First-principles data

[DFT (LDA)] YCu2AlGa [I4mm], at 20 GPa: calculated band gap = 0.0 eV
[DFT-HSE06] Pd2Pt6Zr [Imm2]: calculated band gap = 0.0 eV
[DFT-r2SCAN] C3Ga2Zr5 [R-3m]: calculated band gap = 0.0 eV
[vdW-DF2] Ir3Sc4 [R-3m], +1% uniaxial strain along [11-20]: calculated band gap = 0.0 eV